Simulation summary

[DFT-r2SCAN] Ca3Pd6Bi5 (Immm): (ρλ)_max (worst transport axis) = 26.7 ×10⁻¹⁶ Ω m²
[DFT-r2SCAN] Y3Mg3PtGe2 (P-62m): Bader partial charge averaged over Y sites = 1.61 e, Bader partial charge averaged over Mg sites = 1.47 e, Bader partial charge averaged over Pt sites = -4.06 e, Bader partial charge averaged over Ge sites = -2.59 e
[DFT-r2SCAN] Sc4RhPd2 (R-3m): unscreened Drude ħω_p = 3.54 eV, lowest unscreened intraband plasma energy over electric-field directions = 3.33 eV, position of the lowest plasmon resonance = 11.48 eV, −ε′/ε″ (633 nm) = 0.22, solar-weighted absorptance of an optically thick sample = 45 %, fraction of daylight transmitted by a 10-nm-thick film = 38 %
[r2SCAN+rVV10] C14H8CdN4O4 (P21/c): calculated direct gap E_g^dir = 3.67 eV